Computed values

Compound, Symmetry, Case, Theory, Remark, Substitution energy [eV]
BiInS, -, "selenium replacing sulfur in a sheet, on 1 of 12 sublattice sites", hybrid DFT (HSE06), -, 0.0
Cd3Mg2S4Se, "Imm2, orthorhombic", "tellurium replacing sulfur (site 2 of 4), on 1 of 20 sublattice sites", vdW-DF-cx, doubtful: it includes the strain energy of another functional's geometry, 0.9